Simulation summary

monoclinic potassium lutetium double phosphate (P2$_1$/m); r2SCAN shifted to the HSE06 gap; static refractive index n(0): 1.62; ε$_{inf}$: 2.63; refractive index at 589 nm: 1.63; double refraction at long wavelengths: 0.015; optical birefringence at 589 nm: 0.016; Abbe coefficient: 72
GdMoO4Br (P-1); r²SCAN; K$_0$: 54 GPa
C12H13IN2O4 (P21); r2SCAN+rVV10; Bader partial charge averaged over C sites: 0.30 e; Bader partial charge averaged over H sites: 0.32 e; Bader partial charge averaged over O sites: -1.27 e; Bader partial charge averaged over N sites: -1.36 e; Bader partial charge averaged over I sites: 0.09 e
HfAuIn (I4/mmm); r²SCAN; real dielectric function ε$_1$(633 nm): 13; imaginary permittivity ε″ at 633 nm: 32